Calculated properties

formula, symmetry, theory, remark, formation energy [eV per atom]
Al3GaP3Sb, Pmm2, r²SCAN, -, -0.5
CaBaH2O2At2, Cm, r²SCAN, -, -2.0
double perovskite ScNaCs2Br6, -, r2SCAN+D3(BJ)-ATM, -, -2.2
Sn2Ge2SSe2Te, Pmm2, LDA, doubtful: it includes the strain energy of another functional's geometry, -0.2
Li2NaAsBr6, R-3, HSE06, -, -1.2
Sc2ZrZn3, P4/mmm, r2SCAN+SOC, -, -0.4
PtSiS3, C2/m, rev-vdW-DF2, doubtful: it includes the strain energy of another functional's geometry, -0.6
AuPd5As, P4/mmm, SevenNet-0 (machine-learned potential), -, -0.3
AgCdScY, P4mm, r²SCAN, -, -0.3
MoW4Ta2, R-3m, optB86b-vdW, doubtful: it includes the strain energy of another functional's geometry, -0.1
Ca2MgNSb, P4/mmm, optPBE-vdW, -, -1.1
Ni6SnSb, P-6m2, r²SCAN, -, -0.1
NbTaW2Si2, Fmm2, OFR2, -, -0.3
In2CuAg, Amm2, PBEsol, -, 0.0
Pd5RuGeSi2, Amm2, SOGGA11, -, -0.5
Sn3S3Se2Te, P3m1, rVV10, -, -0.3
MoLaGeN, P4/nmm, TM, -, -0.8
GaW2P, P4mm, PBEsol, -, -0.2
AlGa5In2N8, P3m1, PBEsol, doubtful: two programs disagree under PBEsol, -0.5
Ag2Sb, C2/c, HSE06, doubtful: it includes the strain energy of another functional's geometry, 0.1
ZnIn4P4S, R3m, vdW-DF2, -, -0.4
Sn2Se3, R-3m, r2SCAN+rVV10, -, -0.4
Bi3In4SbS4, P1, rVV10, -, -0.4
W2IrPt, I4/mmm, OFR2, -, -0.2